DFT results

At the r2SCAN level, Mo4Ru2NiAl9 (P4mm) shows a ρ_calc of 6.362 g/cm^3, an average nearest-neighbour interatomic distance of 2.570 angstrom, a lattice parameter a of 4.516 angstrom, a lattice parameter c of 11.36 angstrom and a mean distance d_avg of the 12 nearest atoms from the Mo site of 2.769 angstrom. According to r2SCAN, Zr2MoSi2 (C2/m) has a ρ_calc of 6.342 g/cm^3, an average nearest-neighbour interatomic distance of 2.547 angstrom, a lattice parameter a of 11.01 angstrom, a cell length b of 3.660 angstrom, a lattice parameter c of 9.927 angstrom and a cell angle beta (conventional cell) of 118.8 °.